DFT results

NbP [I41md], free-standing 1.09 nm thick (112) film, 10 atomic layers, unlike faces with the top one Nb-terminated, with 3.4 Cl atoms/nm² adsorbed in an ordered layer on the top face by RPBE on rescaled r²SCAN geometries (remark: not checked against measurements) -> adsorption energy per Cl atom relative to ½ Cl2 (negative = bound, no ZPE) -2.82 eV